First-principles data

r²SCAN+rVV10 on r²SCAN geometries run on additional cobalt atom in the amorphous Al2O3 matrix, mean over cells' lowest sites (remark: not checked against measurements; a learned potential made the glass; an electronic state is unsure; inside a band) finished: (+2/+3) triple donor level above the valence band = -0.12 eV
HSE06-D3//r²SCAN+rVV10 run on trisilylamine adsorbed on Si(100)-(2×1), with one H on each dimer atom, coverage 0.85 per nm², intact (remark: not checked against measurements) finished: adsorption energy E_ads (negative = exothermic) = -0.64 eV
GGA-PBEsol run on hydroxyl-terminated α-Al2O3(0001) (15.3 μ-OH/nm²), band of the O-H stretch of OH bonded to two Al (one mode per cell) at the reacting site after the step O-H* + O-MoF5* → (O)2MoF4* + HF (earlier: MoF6 binds at O-H and loses F as HF), 1.4 nm² cell (remark: not checked against measurements; the product may have lower forms) finished: IR intensity per cell from the dynamic dipole normal to the surface = 16 km/mol
PBEsol ΔSCF on r²SCAN+rVV10 geometries run on dehydrated a-SiO2 surface carrying free OH groups (1.4 per nm²) alongside strained, exposed Si atoms, O atom (bonded to H and C, and to Si of the surface) of intact adsorbed BuOH, coverage 0.69 per nm² (remark: not checked against measurements; one small patch, and a learned potential made the glass; the surface is metastable, as it has a lower form) finished: core-level O 1s binding-energy shift (relative to O bonded to H and C in gaseous BuOH) = 2.29 eV
r²SCAN-D4//ωB97X-D3(BJ) run on the gas-phase dissociative electron attachment e⁻ + AuCl(PF3) → Au(PF3)⁻ + Cl (remark: not checked against measurements) finished: thermochemical threshold Eth(0 K) = 2.45 eV
B2GP-PLYP-D3(BJ)//ωB97X-D3(BJ) run on gaseous Ir(OMe), name: methoxoiridium (remark: not checked against measurements) finished: adiabatic ionization potential = 8.25 eV
ωB97M-V//ωB97X-D3(BJ) run on gas-phase dissociation ZnEt(SMe)⁻ → Zn(SMe)⁻ + C2H5 (remark: not checked against measurements) finished: ΔE of dissociation at 0 K = 1.17 eV
r2SCAN meta-GGA run on ordered Hf0.5Zr0.5O2 (space group Pc), interstitial H, polar orthorhombic phase, Hf and Zr in alternate (001) planes, charge -1 (remark: such values missed their lab check) finished: initial-state O 1s core-level binding energy shift relative to the pristine crystal for an atom 2.6 Å from the defect center = -0.11 eV, initial-state O 1s core-level binding energy shift relative to the pristine crystal for an atom 2.9 Å from the defect center = 0.00 eV, initial-state O 1s core-level binding energy shift relative to the pristine crystal for an atom 3.6 Å from the defect center = -0.13 eV, initial-state O 1s core-level binding energy shift relative to the pristine crystal for an atom 3.7 Å from the defect center = -0.25 eV, initial-state O 1s core-level binding energy shift relative to the pristine crystal for an atom 3.8 Å from the defect center = -0.22 eV, initial-state O 1s core-level binding energy shift relative to the pristine crystal for an atom 4.0 Å from the defect center = -0.25 eV